| compound | case | functional | remark | smallest-magnitude principal value of the ¹¹⁵In hyperfine tensor [MHz] | principal ¹¹⁵In hyperfine coupling constant of intermediate magnitude [MHz] | A(¹¹⁵In) principal value (largest in magnitude) [MHz] |
|---|---|---|---|---|---|---|
| bixbyite In₂O₃ | technetium-for-indium substitution, charge +2, spin 1, on the In site with 6 O at a mean 2.19 Å, about C2 symmetry, nucleus: In with 6 O at 2.12 to 2.36 Å, 3.87 Å from the atom with the most spin, mean of 2 alike | HSE06 | the isotropic part lacks core polarization | 9.05 | 9.10 | 12.0 |